Calculated properties

At the PBEsol on HSE06 geometries level, the carbon–magnesium complex (C_O–Mg_Zr) in monoclinic zirconium oxide (charge 0, spin 1, on the O site with 3 Zr at a mean 2.09 Å, about C1 symmetry, nucleus: O with 3 Zr at 2.15 to 2.21 Å and 1 Mg at 2.27 Å, 2.7 Å from the atom with the most spin) shows a ¹⁷O hyperfine coupling (Axx + Ayy + Azz)/3 of -8.20 MHz, an anisotropic part b of the ¹⁷O hyperfine interaction (A∥ = a_iso + 2b) of -2.23 MHz, a ¹⁷O nuclear quadrupole coupling e²Qq/h of 0.80 MHz and a Voronoi spin population of the atom of 0.041 electrons.
At the r2SCAN+rVV10 level, the reaction HI(g) → I(surface) + 1/2 H2(g) on ZrN (100) surface, bare before adsorption, with 7.2 × 10¹⁴ I atoms/cm² adsorbed (0.84 nm² cell) (remark: not checked against measurements) shows a mean energy change of the reaction on going from zero to this coverage of -2.04 eV.
According to DLPNO-CCSD(T)/CBS//B3LYP-D4 plus ωB97M-V/SMD solvation, the aqueous cleavage of the Si-O bond of Si(OH)F2-OH by HO2⁻ (keeping its O-O bond) (3 further explicit waters, etchant at 1 mol/L, associative path) (remark: this method missed its lab check) has a Gibbs energy of activation at 25 °C taken as the largest increase from the reactants or any preceding minimum on or off the reaction path of 94.2 kJ mol⁻¹ and a log10 of the reaction rate per bond in 1/s from the Eyring equation at 25 °C with 1 M etchant of -3.7.
According to r2SCAN meta-GGA, GaInSeTe₂ monolayer (α-In₂Se₃ type, Te-Ga-Se-In-Te bottom to top) (relaxed from a polar start, fourfold metal below and sixfold above) (remark: not checked against measurements) has an a of 4.183 Å, an out-of-plane distance Δz between the two surface atomic planes of 6.70 Å, a z of the middle anion minus the mean metal z of 0.344 Å, an out-of-plane 2D polarization (positive upward) of -9.8 pC/m and a voltage of the top-side vacuum with respect to the bottom-side vacuum of -1.106 V.
At the rev-vdW-DF2 level, COOH on the (321) surface of molybdenum precovered with 3.0 (CH₃)₃CN species per nm² (1.67 nm² cell) (remark: this method missed its lab check on clean surfaces; the layer rearranges into a lower form than its reference; the search may have missed a lower arrangement of the layer) shows a ΔEf (vs. H₂O(g), CH₄(g), H₂(g)) of 0.66 eV.
According to optB88-vdW//rev-vdW-DF2, surface decomposition of SiBrN(CH₃)₂* to SiN(CH₃)₂* + Br* on the Si termination of Mo₅Si₃(110) (remark: the same calculation in rev-vdW-DF2 missed its lab check) has an activation energy from the adsorbed reactant of 0.37 eV.
At the ωB97M-V/C-PCM//B3LYP-D4 level, the aqueous cleavage of the Ge-N bond of GeF3-NH2 (a cluster model of the oxidised surface of a nitride of Ge) by water (3 further explicit waters, in pure water, associative path) (remark: this method missed its lab check) shows a Gibbs energy of activation at 25 °C taken as the largest increase from the reactants or any preceding minimum of 84.7 kJ mol⁻¹ and a log10 k (Eyring, per bond, k in s⁻¹, 25 °C, pure water) of -2.0.
According to a collision-limit estimate on PBE0-D3(BJ), the gas-phase reaction AlMeCl2(py) → AlMeCl2 + pyridine (py: pyridine) (remark: not checked against measurements) has an upper-limit estimate of log10(k∞ / s⁻¹) at T = 200 °C of 2.7, an upper-limit estimate of log10(k∞ / s⁻¹) at T = 300 °C of 5.5 and an upper-limit estimate of log10(k∞ / s⁻¹) at T = 400 °C of 7.5.
According to HSE06 ΔSCF on r2SCAN+rVV10 geometries, a Si atom (in C3H9Si; bonded to 3 C, and to O of the surface) of reacted SiHMe3 (split into C3H9Si (on O) and H (on Ga)) on bare β-Ga2O3(010) (coverage 0.73 per nm²) (remark: its lab check passed, but had no case like this; the surface is metastable, as it has a lower form; other products may be lower) has a Si 2p3/2 core ionization energy (relative to the vacuum level of the surface with no adsorbate, calibrated using one experimental peak) of 106.58 eV.
At the r2SCAN-D4/SMD//B3LYP-D4 level, the breaking of the Si–H bond in SiF₃-H by aqueous NH₂O⁻ (3 further explicit waters, etchant at 1 mol/L, associative path) (remark: this method missed its lab check; no saddle was found, so a constrained structure stands in for it) shows a G_rel of the 1st TS (forming Si–O bond, 25 °C, zero at separated reactants) of 37.7 kJ mol⁻¹.
According to RPBE on rescaled r2SCAN geometries, a free-standing 0.65 nm thick (11-20) film of MoP [P-6m2] (4 atomic layers, with 5.6 N atoms/nm² adsorbed in an ordered layer on the top face, 300 K, current along [1-100]) (remark: not checked against measurements; functionals differ widely on its moments) has a width-normalized ballistic conductance of 3.04 G₀/nm, a ballistic electrical conductance divided by cross-section area of 0.362 ×10¹⁵ S/m², a ballistic conductance per area normalized to the bulk value of 0.607, a σ/σ_bulk (same constant τ) of 0.201, a ratio of majority-spin to total ballistic conductance of 45 % and a ballistic conductance ratio G/G_clean (same crystallographic direction) of 1.00.
According to r2SCAN+rVV10 with HSE06 band edges, a silver interstitial defect (Agᵢ) in monoclinic arsenic(III) selenide (As₂Se₃) [C2/m, no. 12] (in the growth that favours it most, with chemical potentials relative to the elements of -0.16 eV for Ag) (remark: a lower state may be missing; the defect may not keep this charge in a larger cell; not checked against measurements) has a charge-state +2 formation energy (EF at the VB maximum) of 0.72 eV.
According to LAK on r2SCAN geometries, an H atom (of a hydroxyl; nearest O at 0.982 and 1.69 Å; its O has In at 2.11 Å (which has 6 O), In at 2.25 Å (5 O), In at 2.26 Å (6 O)) at interstitial H (charge -1; as a hydroxyl; nearest metals Zn at 2.2 Å, In at 2.3 Å, In at 2.6 Å, In at 2.8 Å and In at 3.4 Å) in amorphous In-Zn oxide (In:Zn = 5:1) (remark: such values missed their lab check, which had only other elements; a learned potential made the glass; it may ionize in a larger cell; metals trap two of the electrons, and in HSE06 such forms are almost never as stable as charge +1) has a NQCC C_Q for ²H of 0.234 MHz and an EFG tensor asymmetry of 0.04.
At the r2SCAN-D4/SMD//B3LYP-D4 level, Si-Ge bond breaking by HF(aq) in SiGe modeled as a Si(GeH₃)(OH)F-GeH₃ cluster (3 further explicit waters, etchant at 1 mol/L, associative path) (remark: this method missed its lab check; in ωB97M-V/SMD it lies below a neighboring minimum, so is no barrier from that side) shows a free energy at 25 °C of the third activated complex (2 hydrogen transfers) with the separated reactants taken as zero of 25.0 kJ mol⁻¹.
According to RPBE//rev-vdW-DF2, CCO on η2-CuAl(001), Al/Cu termination, axes chosen so that b < c < a (remark: the same calculation in rev-vdW-DF2 missed its lab check) has a ΔEf (vs. CH₄(g), H₂O(g), H₂(g)) of 3.83 eV.
At the r2SCAN meta-GGA level, an O atom (bonded to 2 Ga and 1 Zn; 3.13 Å from the defect) at an O vacancy (charge +2; the missing O was bonded to 3 Ga and 1 Zn; nearest metals Zn at 2.3 Å, Ga at 2.4 Å, Ga at 2.5 Å, Ga at 2.6 Å and Ga at 3.2 Å) in amorphous Ga-Zn oxide (Ga:Zn = 5:1) (remark: not checked against measurements; a learned potential made the glass; includes a lasting rearrangement of the glass; without the cell's charged background, about 0.2 eV higher per unit of positive charge; with the core hole its sign may differ) shows a ΔEB(O 1s, initial state) with respect to the pristine-film O average of 0.19 eV and an O 1s BE shift (initial state only, same atom, defective minus pristine) of 0.29 eV.